Computed values

## amorphous InGaZnO4, In atom (bonded to 5 O and 1 H; to 5 O without the defect; 1.87 Å from the defect) at an O vacancy holding one H (charge -1; as H on metal; the missing O was bonded to 3 In; nearest metals In at 1.9 Å, In at 2.0 Å, In at 2.2 Å, Zn at 3.0 Å and In at 3.1 Å)
r²SCAN results
remark: such values missed their lab check, which had only other elements; a learned potential made the glass; it may ionize in a larger cell; metals trap two of the electrons, and in HSE06 such forms are almost never as stable as charge +1
¹¹⁵In NQCC (C_Q): -250 MHz
EFG tensor asymmetry: 0.53